Calculated properties

Calculations on LiSe2Zr (I41/amd) with DFT-r2SCAN yield a crystal density of 5.34 g/cc, a formation energy with respect to competing phases of 75 meV atom⁻¹, an E_coh of 4.58 eV atom⁻¹ and a density of states at the Fermi level of 0.33 per eV per atom.